Computed values

K2MgO2 (space group Immm)
functional: MACE-MPA-0 (machine-learned potential)
remark: without LO-TO splitting
highest-frequency Γ mode without LO–TO splitting: 457 cm⁻¹

BaSrNbTiO6 (space group P4mm), (001)-plane biaxial strain: +1.2%
functional: SevenNet-0 (machine-learned potential)
volume: 14 Å^3/atom

RuCrCN (space group P63mc)
functional: LAK
remark: doubtful: it includes the strain energy of another functional's geometry
E_form: 0.3 eV atom⁻¹

MnO (space group Pmc21)
functional: PBEsol
maximum local spin moment: 3.940 μB
expt.: MnO (phase not stated): ordered moment = 4.58 μB (for Mn, type-II antiferromagnetic phase)

KAg4In6 (space group P-6m2)
functional: r2SCAN
N(E) within ~0.4 eV of EF: 0.301 states/eV per atom

dipalladium silicide (Pd2Si) (space group P63/mmc), under an applied pressure of 16 GPa
functional: PBEsol
calculated band gap: 0.0 eV
expt.: Pd2Si (P-62m) at ambient pressure: band gap = 0 eV (a metal, no gap)

Ru2PtNi (space group P4/mmm)
functional: SevenNet-l3i5 (machine-learned potential)
incompressibility: 230 GPa

Sc4AlN5 (space group R-3m)
functional: PBE+rVV10L
remark: doubtful: it includes the strain energy of another functional's geometry
E_form: -1.8 eV atom⁻¹

GaSnTe2 (space group P4/mmm)
functional: r2SCAN
N(E) within ~0.2 eV of EF: 0.495 states/eV per atom
average vF: 6.117 10⁵ m/s

InGa2Al3P6 (space group Pm)
functional: PBEsol
lattice parameter a: 5.511 Å
unit cell dimension b: 3.907 Å
c: 11.75 Å
ρ: 3.422 g cm⁻³
average nearest-neighbor distance: 2.374 Å
conventional unit-cell parameter β: 90.02 degrees

Al4P2AsSb (space group Pmm2), under uniaxial strain of +1% in the [010] direction
functional: r2SCAN
calculated direct band gap: 0.969 eV

CdZnTe2 (space group P-4m2)
functional: PBEsol
ρ: 5.806 g cm⁻³
average nearest-neighbor distance: 2.685 Å
lattice parameter a: 4.426 Å
c: 6.323 Å
mean distance d_avg of the 4 nearest atoms from the Te site: 2.721 Å

Pt3NiGe2Si2 (space group Pm), (001)-plane biaxial strain: +1.2%
functional: PBE
volume: 16 Å^3/atom

Ba2HfPbO6 (space group P4/mmm), (001)-plane biaxial strain: +3%
functional: PBE
remark: without LO-TO splitting
highest-frequency Γ mode without LO–TO splitting: 696 cm⁻¹

TiMoN (space group Imma), +0.5% uniaxial strain along [010]
functional: PW91
N(E) within ~0.2 eV of EF: 0.611 states/eV per atom

KAgSiF6 (space group F-43m)
functional: PBEsol
calculated direct band gap: 3.234 eV

GeSiO4 (space group P-421m), -1% biaxial strain in the (001) plane
functional: HSE06@PBE
calculated band gap: 5.1 eV

W3Mo (space group P2/m)
functional: PET-OMat-S (machine-learned potential)
volume: 16 Å^3/atom

Pb3SnHf2O9 (space group P4/mmm)
functional: PBEsol
remark: doubtful
directional harmonic mean hole mass ⟨1/mh*⟩⁻¹: 1.719 m_0

CuInW2O8 (space group P2)
functional: PBE+U
remark: doubtful
directional harmonic mean hole mass ⟨1/mh*⟩⁻¹: 3.479 m_0

WCoSi2 (space group P4/mmm)
functional: PBE
calculated band gap: 0.0 eV

HfSSe (space group P3m1)
functional: PBE+D3(BJ)
lattice parameter a: 3.661 Å
c: 5.935 Å
ρ: 6.979 g cm⁻³
average nearest-neighbor distance: 2.583 Å

YAlTaNbO8 (space group P2), under uniaxial strain of -1% in the [010] direction
functional: PBEsol
remark: doubtful
average electron effective mass: 4.55 m_0

Sn3SiGe4 (space group R3), (0001)-plane biaxial strain: -1%
functional: GFN1-xTB (tight binding)
volume: 23 Å^3/atom

W2Mo2GeSi7 (space group P4mm), (001)-plane biaxial strain: +2.4%
functional: r2SCAN
lattice parameter a: 3.301 Å
c: 15.60 Å
ρ: 8.097 g cm⁻³
average nearest-neighbor distance: 2.569 Å
distance from germanium to the closest atom in its first coordination shell: 2.606 Å
longest Ge bond length in the first coordination shell: 2.722 Å

BaLa3Sb3S (space group P-6m2)
functional: PET-OMat-S (machine-learned potential)
volume: 40 Å^3/atom

WMoSe2Te2 (space group Cm), under uniaxial strain of -1.2% in the [010] direction
functional: rev-vdW-DF2
average electron effective mass: 0.50 m_0

SnGe2Si2 (space group Cm), (001)-plane biaxial strain: +0.5%
functional: r2SCAN
calculated band gap: 0.5 eV

Ni2CoSn (space group F-43m)
functional: PBE
remark: not the ground state
ρ: 9.353 g cm⁻³
average nearest-neighbor distance: 2.572 Å
lattice parameter a: 5.939 Å
mean distance d_avg of the 8 nearest atoms from the Co site: 2.572 Å

V2CN (space group P4/mmm)
functional: LDA
volume: 8 Å^3/atom

RuIr2NbO8 (space group Cmm2), -0.5% biaxial strain in the (001) plane
functional: PBEsol
lattice parameter a: 6.411 Å
unit cell dimension b: 6.529 Å
c: 6.197 Å
ρ: 9.043 g cm⁻³
average nearest-neighbor distance: 1.966 Å
distance from iridium to the closest atom in its first coordination shell: 1.962 Å

Ge2SbGaTe5 (space group P3m1)
functional: rev-vdW-DF2
volume: 28 Å^3/atom